Calculations on a surface O atom (bonded to Si, and to Hf of the adsorbate; 0.6 Å below the adsorbate-free surface's top heavy atom) beside the adsorbed product of the step O-H* + O-Hf(OMe)3* → (O)2Hf(OMe)2* + MeOH (earlier: Hf(OMe)4 monomer binds at O-H and loses OMe as MeOH) on amorphous SiO2 with 4.1 OH per nm² (coverage 0.69 per nm²) with PBEsol ΔSCF on r2SCAN+rVV10 geometries (remark: its lab check passed, but had no case like this; one small patch, and a learned potential made the glass; the surface is metastable, as it has a lower form; the product may have lower forms) yield a core-level O 1s binding energy (from the vacuum level of the adsorbate-free surface, calibrated to one measured line) of 536.81 eV and a core-level O 1s binding-energy shift (relative to the substrate's own line) of -1.35 eV.